DFT results

With DFT-PBEsol, we obtain for PRhTa (P-62m) a K_0 of 257 GPa. With DFT-PBEsol, we obtain for Cu3Sc2Zn (P-3m1) a cell volume per atom of 15.0 A^3/atom. With DFT (LDA), we obtain for Si3Ge2Sn (I-4m2) (-2.4% uniaxial strain along [001]) a strain energy of 3.773 meV atom⁻¹ and a uniaxial stress (tension positive) of -2.087 GPa. With DFT (r2SCAN), we obtain for half-Heusler CoGeV a cell volume per atom of 13.6 A^3/atom. With MACE-MPA-0+D3(BJ) (machine-learned potential), we obtain for AgCu3O2 (P2) (remark: without LO-TO splitting) a highest optical phonon frequency at Γ of 635 cm-1. With hybrid DFT (HSE06), we obtain for MgYAg2 (Fm-3m) a calculated bandgap of 0.00 eV. Calculations on MgCd2Sn (P4/mmm) (on the lattice of MgAg2Sn) with WC yield an electronic density of states near the Fermi level (within about 0.2 eV) of 0.341 states/eV per atom and an average v_F of 12.21 10⁵ m/s. With DFT (r2SCAN), we obtain for Sr6SeSTe4 (C2/m) a calculated smallest direct gap of 2.295 eV. Calculations on B2GaO3S3Sr (P1) with TM (remark: doubtful: it includes the strain energy of another functional's geometry) yield an alloy formation enthalpy from the R-3 parent compounds SrGaB2O6 and SrGaB2S6 of -49.90 meV atom⁻¹. Calculations on NaLa2TaSO5 (Pc) with DFT (r2SCAN) yield an average O nearest-neighbor distance of 1.978 Å and an average S nearest-neighbor distance of 2.586 Å. Calculations on O3SnSr (Cmcm) with hybrid DFT (HSE06) yield a calculated bandgap of 4.19 eV. When O3SnSr (perovskite, Pnma) is measured, the optical gap is 4.06 eV. With r2SCAN+D3(BJ), we obtain for PSSbSe2 (Cm) a directionally averaged hole effective mass (harmonic mean) of 0.440 m0 and a highest Γ-point phonon frequency of the simulation cell of 402.1 cm-1. With DFT-PBEsol, we obtain for B4 MgSe a total energy with respect to the NiAs structure type of 35.58 meV atom⁻¹. With hybrid DFT (HSE06), we obtain for Mg2STe4Zn3 (R3m) (fixed Cd3Mg2STe4 cell) a calculated bandgap of 1.19 eV. With PET-MAD-S 1.6 (machine-learned potential), we obtain for Ba2Br6KTl (R3) a cell volume per atom of 42.7 A^3/atom. With PBEsol+D3(BJ), we obtain for AsN6PZn4 (Cm) a cell volume per atom of 10.8 A^3/atom.